First-principles data

bilayer with LaOBr on top of PdS<sub>2</sub> | r²SCAN+rVV10 with HSE06 band edges (remark: this method failed a lab check: barrier for holes) | VBO (PdS<sub>2</sub> − LaOBr): 1.73 eV
bilayer with MgPSe<sub>3</sub> on top of MgAl<sub>2</sub>S<sub>4</sub> | r²SCAN+rVV10 with HSE06 band edges (remark: this method failed a lab check: barrier for holes) | VBO (MgAl<sub>2</sub>S<sub>4</sub> − MgPSe<sub>3</sub>): 0.634 eV
bilayer with HfS<sub>2</sub> on top of MoSe<sub>2</sub> | r²SCAN+rVV10 with HSE06 band edges (remark: this method failed a lab check: barrier for holes) | VBO (MoSe<sub>2</sub> − HfS<sub>2</sub>): 1.23 eV
Mo0.75W0.25S2 on WS2 | r²SCAN+rVV10 with HSE06 band edges (remark: this method failed a lab check: barrier for holes) | VBO (WS<sub>2</sub> − Mo<sub>0.75</sub>W<sub>0.25</sub>S<sub>2</sub>): 0.290 eV
bilayer with GaSe on top of SnS | r²SCAN+rVV10 with HSE06 band edges (remark: this method failed a lab check: barrier for holes) | VBO (SnS − GaSe): 1.27 eV
bilayer with PbBi<sub>2</sub>Te<sub>4</sub> on top of HfNBr | r²SCAN+rVV10 with HSE06 band edges (remark: this method failed a lab check: barrier for holes) | VBO (HfNBr − PbBi<sub>2</sub>Te<sub>4</sub>): -1.45 eV
bilayer with PbO on top of SnS | r²SCAN+rVV10 with HSE06 band edges (remark: this method failed a lab check: barrier for holes) | VBO (SnS − PbO): 0.433 eV
bilayer with WSeS on top of ZrS<sub>2</sub> | r²SCAN+rVV10 with HSE06 band edges (remark: this method failed a lab check: barrier for holes) | VBO (ZrS<sub>2</sub> − WSeS): -1.07 eV